Computed values

Formula & Space group & Functional & Shear modulus G [GPa] & Young modulus [GPa] \\
\hline
ZrCo7Ga16 & I4/mmm & DFT-r2SCAN & 52 & 135 \\
Mn$_{6}$B$_{5}$C & Amm2 & DFT-r2SCAN & 188 & 449 \\
La$_{3}$AsSe$_{3}$ & R3c & r²SCAN+rVV10 & 39 & 98 \\
Ga$_{2}$S$_{3}$ & P-3c1 & r²SCAN+rVV10 & 14 & 35 \\
Ta$_{2}$Mo$_{2}$GaB$_{4}$ & Immm & DFT-r2SCAN & 129 & 334 \\
Ti$_{3}$Te$_{2}$O$_{12}$ & P321 & DFT-r2SCAN & 42 & 105 \\
Sc2Ru4SnTe & P4/mmm & DFT-r2SCAN & 109 & 275 \\
Mg8TiHg7 & P4/mmm & DFT-r2SCAN & 28 & 73 \\
Sr$_{2}$CuO$_{2}$I$_{2}$ & I4/mmm & r²SCAN+U+rVV10 & 25 & 61 \\
Ta$_{15}$C$_{13}$ & Immm & DFT-PBEsol & 199 & 495 \\
YAuGe & P6$_{3}$mc & DFT-r2SCAN & 49 & 127 \\
Cu$_{2}$ReCl$_{6}$ & P-3 & DFT-r2SCAN & 6 & 15 \\